Computed values

Q: What does r2SCAN give for Mg solute atom at the [001] symmetric tilt Σ5 (210) grain boundary in face-centred cubic Ir (one solute per 0.83 nm² of boundary area) (remark: not checked against measurements; the fracture surfaces are metastable)?
A: The free surface segregation energy E_seg (bulk Ir substitutional reference, most stable site on either fracture surface, exothermic negative) is -1.71 eV.